Computed values

formula; space group; system; method; remark; result
organosilicate glass (SiCOH) with CH3/Si = 1/3 (Si30C10O55H30 model); -; one Ne atom, at one cell's lowest site, centred 2.84 Å from the nearest atom of the undisturbed glass, closest contact Ne to H 2.84 Å; r2SCAN on r2SCAN+rVV10 geometries; "not checked against measurements; the glass is a bond-switching model"; solution energy (relative to the free gas, negative if bound) -0.06 eV
TiC; #225; substitutional magnesium impurity at the titanium site; optB86b-vdW on r2SCAN geometries; not checked against measurements; heat of solution of magnesium (references: bulk Mg and bulk Ti) 4.60 eV
NiAl; #221; F trapped at a vacancy of Ni, F next to 2 Al, including the vacancy's formation, F taken from F2 gas, removed Ni referred to the pure element; r2SCAN+rVV10 on rescaled r2SCAN geometries; not checked against measurements; "dissolution energy neglecting zero-point vibrations -0.84 eV; energy of dissolution (r2SCAN ZPVE included) -0.83 eV"
added Pb atom in a-InGaZnO4; -; charge +3, Fermi level at mid-gap, mean over cells' lowest sites; DD-PBE0 on r2SCAN geometries; "not checked against measurements; a learned potential made the glass"; solution energy relative to a free Pb atom -4.07 eV
low-density non-crystalline SiO2; -; one Ne atom, at one cell's lowest site, centred 2.91 Å from the nearest atom of the undisturbed glass, closest contact Ne to O 2.93 Å; r2SCAN+rVV10; "not checked against measurements; the glass is a bond-switching model"; "solution energy (relative to the free gas, negative if bound) -0.15 eV; zero-point energy correction to the solution energy 0.01 eV"
added Al atom in a-W39Si23N38; -; relaxed from the largest voids, mean over sites; RPBE on r2SCAN geometries; "not checked against measurements; a learned potential made the glass; the glass settled further at some sites"; formation energy in the Al-rich limit (bulk Al reference) -0.59 eV
a-Si4O5N2; -; one HCl molecule, at one cell's lowest site, centred 2.81 Å from the nearest atom of the undisturbed glass, closest contact H to O 1.69 Å; PBE0-D3(BJ) on r2SCAN+rVV10 geometries; "not checked against measurements; a learned potential made the glass; for the intact gas, which may also react with the glass"; solution energy (relative to the free gas, negative if bound) -0.21 eV
ZrN; #225; molybdenum at an interstitial site; optB86b-vdW on r2SCAN geometries; not checked against measurements; Mo defect formation energy (reference: elemental bulk Mo) 9.65 eV